## one Sr atom on free-standing monolayer 1H-MoS2 with O in place of one S of the upper face, where it lands from above
r2SCAN+rVV10 results
remark: the spin state depends on the k-mesh
Hirshfeld moment on Sr: 0.00 μB
total spin magnetic moment: 2 μB

## Ru (space group P63/mmc), randomly placed Sn atoms on Ru sites, 6.2 per 100 lattice sites
DFT (PBEsol) results
RMS atomic displacement from lattice sites: 0.07 Å
largest principal lattice strain in any cell vs. the perfect crystal at the same volume (±2 points): 0.5 %

## reaction of GaH(CH$_3$)$_2$ with H$_2$ to form GaH$_2$(CH$_3$) and CH$_4$ in the gas phase
ωB97M-V//ωB97X-D3(BJ) results
ratio of the Eckart tunneling-corrected to the uncorrected rate constant for the highest TS at 100 °C: 7.2
ratio of the Eckart tunneling-corrected to the uncorrected rate constant for the highest TS at 200 °C: 2.9
ratio of the Eckart tunneling-corrected to the uncorrected rate constant for the highest TS at 300 °C: 2
ratio of the Eckart tunneling-corrected to the uncorrected rate constant for the highest TS at 400 °C: 1.6

## non-crystalline In–Ga–Zn oxide with [In]:[Ga]:[Zn] = 4:1:1, In atom (bonded to 5 O; 3.30 Å from the defect) at interstitial H (charge -1; as a hydroxyl; nearest metals In at 2.6 Å, In at 2.7 Å, In at 2.8 Å, Zn at 3.2 Å and In at 3.2 Å)
DFT (r2SCAN) results
remark: not checked against measurements; a learned potential made the glass; it may ionize in a larger cell; metals trap two of the electrons, and in HSE06 such forms are almost never as stable as charge +1; without the cell's charged background, about 0.2 eV higher per unit of positive charge; with the core hole its sign may differ
In 1s binding energy shift in the initial-state approximation, relative to the In mean in the pristine film: 0.01 eV
initial-state ΔBE(In 1s) vs. the same atom without the defect: 0.13 eV

## NZr (space group Fm-3m), vacancy-mediated migration of bismuth, Zr-site species + V_Zr pair, chemical-potential range cut off by elemental precipitation or spontaneous vacancies, stability against other compounds not imposed
PBEsol on r2SCAN geometries results
remark: the same calculation in r2SCAN missed its lab check; diffusion in real samples may be far faster
activation energy of diffusion with equilibrium vacancies, Zr-rich: 7.05 eV
activation energy of diffusion with equilibrium vacancies, N-rich: 4.08 eV

## A-type La$_2$O$_3$, oxygen-site nitrogen, total magnetization (μB): 0 for q = +7, 1 for q = +6, metastable minimum for q = +7
DFT (r2SCAN) results
remark: it has rearranged away from the named sites; one charge is never the lowest (negative U); an unsure charge correction; one charge would lose its carrier to a band; from an extrapolated curve; such values missed their lab check
Franck–Condon energy E$_{FC}$ in final charge state +7, from the ground-state geometry of initial charge state +6: 1.02 eV
S$_{HR}$ in charge state +7, from the geometry of charge state +6: 30

## gas-phase reaction Rh(Me-amd)(CO)$_2$ + HI → RhH(Me-amd)I(CO)$_2$, Me-amd: N,N'-dimethylacetamidinate
ωB97X-D3(BJ) results
remark: the path may end in a higher isomer of the product
internuclear distance R(I-H) of the ruptured bond in the reaction product: 4.28 Å
product Mayer bond order for the broken iodine–hydrogen bond: 0.07
r(Rh–I) for the bond formed in the product: 2.73 Å
Mayer's bond order for the new rhodium-iodine bond in the reaction product: 0.86
r(Rh–H) for the bond formed in the product: 1.55 Å
Mayer's bond order for the new rhodium-hydrogen bond in the reaction product: 0.85

## ZrO$_2$(-111) (monoclinic, hydroxylated, bridging OH at 4.5 nm⁻²), C atom (in C7H11NZr; bonded to 3 H and N; one of 2 alike) of the adsorbed product of the step O-H* + O-Zr(C5H5)(NMe2)2* → (O)2Zr(C5H5)(NMe2)* + HNMe2 (earlier: ZrCp(NMe2)3 binds at O-H and loses NMe2 as HNMe2), coverage 0.75 × 10¹⁴ cm⁻²
r2SCAN ΔSCF on r2SCAN+rVV10 geometries results
remark: its lab check passed, but had no case like this; the product may have lower forms
E$_B$(C 1s) (adsorbate-free surface E$_{vac}$ = 0, calibrated to one experimental line): 289.91 eV